DFT results

cubic InP [F4̄3m, No. 216], indium on the phosphorus sublattice at the P core of an undissociated 60° perfect dislocation, Burgers vector 1/2⟨110⟩, line along ⟨110⟩, glide plane (111), core structure: glide set, with a 5/7 ring and a single period, one defect per 16.7 Å of line; HSE06 on r²SCAN geometries (remark: not checked against measurements); most stable charge state at the dislocation core with the Fermi level 63% of the way up the gap 2 e; most stable charge state in the bulk with the Fermi level 63% of the way up the gap 0.00 e; ε(+2/+1) − E_VBM in the bulk 0.18 eV; ε(+1/0) − E_VBM in the bulk 0.73 eV; ε(0/-1) − E_VBM in the bulk 0.97 eV; ε(-1/-2) − E_VBM in the bulk 1.29 eV
amorphous In-Ga-Zn oxide (In:Ga:Zn = 4:1:1), O atom (bonded to 2 In and 1 Ga; 3.20 Å from the defect) at an O vacancy holding one H (charge -1; as H on metal; the missing O was bonded to 2 In and 1 Ga; nearest metals In at 1.7 Å, In at 1.8 Å, In at 2.1 Å, In at 3.0 Å and In at 3.6 Å); DFT (r2SCAN) (remark: not checked against measurements; a learned potential made the glass; it may ionize in a larger cell; metals trap two of the electrons, and in HSE06 such forms are almost never as stable as charge +1; without the cell's charged background, about 0.2 eV higher per unit of positive charge; with the core hole its sign may differ); O 1s binding energy shift in the initial-state approximation, relative to the O mean in the pristine film -0.28 eV; defect-induced initial-state shift in the O 1s binding energy of the same atom 0.05 eV